First-principles data

FeNi3GaAl3 in No. 99 was studied in PET-OMat-S (machine-learned potential), where its lowest optical phonon at the zone centre (negative if imaginary) equals 107.9 cm⁻¹. Within PET-OMat-S (machine-learned potential), ordered Si0.5Ge2.5P4 in No. 6 is found to have a lowest optical phonon at the zone centre (negative if imaginary) of -135.3 cm⁻¹. Within PBE, NaFeN in No. 186 ((10-10) biaxial strain, ε = -1%) is found to have a lowest optical phonon at the zone centre (negative if imaginary) of 56.21 cm⁻¹. Al2Nb in No. 191 was studied in RPBE, where its lowest optical phonon at the zone centre (negative if imaginary) equals 105.3 cm⁻¹. Within PBEsol, MgCdZn4O6 in No. 10 is found to have a lowest optical phonon at the zone centre (negative if imaginary) of 100.8 cm⁻¹. ordered Zr0.5Ti0.5N in No. 123 (uniaxial strain ε = +1% along [001]) was studied in PBEsol, where its lowest optical phonon at the zone centre (negative if imaginary) equals 223.6 cm⁻¹. Ag2Hg in No. 191 was studied in PBEsol, where its lowest optical phonon at the zone centre (negative if imaginary) equals -53.50 cm⁻¹. wurtzite GaN in P63mc (-1% biaxial strain in the (0001) plane) was studied in GFN1-xTB (tight binding), where its lowest optical phonon at the zone centre (negative if imaginary) equals 97.66 cm⁻¹.